We ran DFT (PBEsol) on CaHfSb$_2$ (No. 160) and found that its V/N is 27.3 A^3/atom.
When BaCa$_2$Bi$_2$ (No. 164) is calculated with DFT (PBEsol), the elastic constant C$_{13}$ is 21.03 GPa, the elastic constant C$_{33}$ is 36.15 GPa, the elastic constant C$_{44}$ is 23.05 GPa, the Poisson's ratio (Voigt–Reuss–Hill average) is 0.269, the longitudinal sound velocity v$_l$ (polycrystalline) is 3.071 km s⁻¹ and the isotropic aggregate V$_S$ is 1.725 km s⁻¹.
We ran r2SCAN+D3(BJ) on TaWMo2S8 (P3m1) and found that its V/N is 18.3 A^3/atom.
When TiSiO$_4$ (No. 216) (biaxially strained by +3% in the (001) plane) is calculated with DFT (PBEsol), the V/N is 20.9 A^3/atom.